DFT results

formula	system	functional	remark	isotropic ²⁹Si hyperfine coupling a [MHz]	axial ²⁹Si hyperfine coupling b (A∥ = a + 2b) [MHz]
4H-silicon carbide	vanadium-for-Si substitution neighboring a Mg-for-Si substitution, 4H polytype, charge 0, spin 1/2, on the hexagonal site of Si and the quasi-cubic site of Si, about C1 symmetry, nucleus: Si with 4 C at 1.86 to 1.89 Å, 1.86 Å from the atom with the most spin	HSE06	the isotropic part lacks core polarization	25.3	0.27